With r2SCAN+rVV10//rev-vdW-DF2, we obtain for the reaction RuF* → Ru* + F* on Ru(0001) precovered with 9.8 NH per nm² (1.02 nm² of surface per periodic cell) (remark: the same calculation in rev-vdW-DF2 missed its lab check on clean surfaces' barriers; the barrier may be too high, as the path starts above the reactants' lowest state) an E$_{a}$ from the adsorbed reactant of 1.52 eV and an E$_{TS}$(covered) − E$_{TS}$(clean), both relative to the gas phase of 1.42 eV.